DFT results

## O vacancy at the 180° domain wall on (010) in polar orthorhombic (Pca2₁) HfO₂, with the tetragonal pattern kept and the polar layers in register, at -1% biaxial strain across the polar axis, charge 0, defect at (0.25, 0.75, 0.25) of the non-polar parent's cell, 3-fold O site, one defect per 53 Å² of wall
r2SCAN+rVV10 results
remark: not checked against measurements
defect-to-DW binding energy (positive means attraction): 0.070 eV
magnitude of the defect energy difference between the two domains: 0.000 eV

## Be substituting for Ga at the 180° domain wall on (213̄0) in wurtzite GaN, an IDB* with a kink every 2½ cells, whose step moves those kinks, charge -1, one defect per 87 Å² of wall
PBEsol on r2SCAN+rVV10 geometries results
remark: not checked against measurements; uncorrected for its images' field, which can attract the wall
defect-to-DW binding energy (positive means attraction): 0.128 eV
magnitude of the defect energy difference between the two domains: 0.000 eV

## 180° domain wall on (010) in ferroelectric orthorhombic Pca2_1 HfO₂ with N substituted for O at the wall, with the tetragonal pattern reversed and the polar layers in register, which is locally Pbca, at -2% biaxial strain across the polar axis, charge -1, defect at (0.25, 0.75, 0.25) of the non-polar parent's cell, 3-fold O site, one defect per 52 Å² of wall
LDA on r2SCAN+rVV10 geometries results
remark: not checked against measurements; uncorrected for its images' field, which can attract the wall
defect-to-DW binding energy (positive means attraction): 0.033 eV
magnitude of the defect energy difference between the two domains: 0.000 eV